## CaNbF7 in P21/m, holes
r2SCAN + SOC results
Seebeck coefficient S at T = 600 K and doping concentration 1e+18 cm⁻³: 785 μV K⁻¹
Seebeck coefficient S at T = 600 K and doping concentration 1e+19 cm⁻³: 587 μV K⁻¹
Seebeck coefficient S at T = 600 K and doping concentration 1e+20 cm⁻³: 389 μV K⁻¹
Seebeck coefficient S at T = 600 K and doping concentration 1e+21 cm⁻³: 196 μV K⁻¹

## Si2Se3S in Cm, #8, p-type carriers
HSE06 + SOC results
Seebeck coefficient S at T = 600 K and doping concentration 1e+18 cm⁻³: 701 μV K⁻¹
Seebeck coefficient S at T = 600 K and doping concentration 1e+19 cm⁻³: 502 μV K⁻¹
Seebeck coefficient S at T = 600 K and doping concentration 1e+20 cm⁻³: 306 μV K⁻¹
Seebeck coefficient S at T = 600 K and doping concentration 1e+21 cm⁻³: 121 μV K⁻¹

## YPtGe2 in Immm, electrons
HSE06 + SOC results
Seebeck coefficient S at T = 600 K and doping concentration 1e+18 cm⁻³: 8 μV K⁻¹
Seebeck coefficient S at T = 600 K and doping concentration 1e+19 cm⁻³: 8 μV K⁻¹
Seebeck coefficient S at T = 600 K and doping concentration 1e+20 cm⁻³: 8 μV K⁻¹
Seebeck coefficient S at T = 600 K and doping concentration 1e+21 cm⁻³: 6 μV K⁻¹

## BeSiP2 in I-42d, holes
r2SCAN + SOC results
Seebeck coefficient S at T = 600 K and doping concentration 1e+18 cm⁻³: 642 μV K⁻¹
Seebeck coefficient S at T = 600 K and doping concentration 1e+19 cm⁻³: 444 μV K⁻¹
Seebeck coefficient S at T = 600 K and doping concentration 1e+20 cm⁻³: 252 μV K⁻¹
Seebeck coefficient S at T = 600 K and doping concentration 1e+21 cm⁻³: 90 μV K⁻¹

## C10H26O6P2Sn in P-1, #2, p-type carriers
HSE06 + SOC results
remark: The holes are so heavy that they may hop rather than move in bands, which the calculation assumes
Seebeck coefficient S at T = 600 K and doping concentration 1e+18 cm⁻³: 740 μV K⁻¹
Seebeck coefficient S at T = 600 K and doping concentration 1e+19 cm⁻³: 542 μV K⁻¹
Seebeck coefficient S at T = 600 K and doping concentration 1e+20 cm⁻³: 344 μV K⁻¹
Seebeck coefficient S at T = 600 K and doping concentration 1e+21 cm⁻³: 145 μV K⁻¹

## K2AgVS4 in Fddd, #70, p-type carriers
HSE06 + SOC results
Seebeck coefficient S at T = 600 K and doping concentration 1e+18 cm⁻³: 681 μV K⁻¹
Seebeck coefficient S at T = 600 K and doping concentration 1e+19 cm⁻³: 483 μV K⁻¹
Seebeck coefficient S at T = 600 K and doping concentration 1e+20 cm⁻³: 289 μV K⁻¹
Seebeck coefficient S at T = 600 K and doping concentration 1e+21 cm⁻³: 122 μV K⁻¹

## LaInOSe2 in P4/nmm, holes
r2SCAN + SOC results
remark: The undoped crystal's own electrons and holes change the coefficient by 10 μV/K or more up to 10¹⁸ per cm³ at 900 K, and the second set's often at heavier doping and lower temperature too. Those values hang on the gap, and on giving electrons and holes the same relaxation time. r2SCAN usually makes a gap too narrow. HSE06 gives these bands a gap of 1.59 eV
Seebeck coefficient S at T = 600 K and doping concentration 1e+18 cm⁻³: 586 μV K⁻¹
Seebeck coefficient S at T = 600 K and doping concentration 1e+19 cm⁻³: 389 μV K⁻¹
Seebeck coefficient S at T = 600 K and doping concentration 1e+20 cm⁻³: 207 μV K⁻¹
Seebeck coefficient S at T = 600 K and doping concentration 1e+21 cm⁻³: 100 μV K⁻¹

## K2PdSe2 in Immm, #71, n-type carriers
HSE06 + SOC results
Seebeck coefficient S at T = 600 K and doping concentration 1e+18 cm⁻³: -669 μV K⁻¹
Seebeck coefficient S at T = 600 K and doping concentration 1e+19 cm⁻³: -471 μV K⁻¹
Seebeck coefficient S at T = 600 K and doping concentration 1e+20 cm⁻³: -273 μV K⁻¹
Seebeck coefficient S at T = 600 K and doping concentration 1e+21 cm⁻³: -88 μV K⁻¹